DFT results

AlCo3Y2 (R-3m) | r2SCAN | net magnetic moment μ: 0.67 Bohr magnetons per atom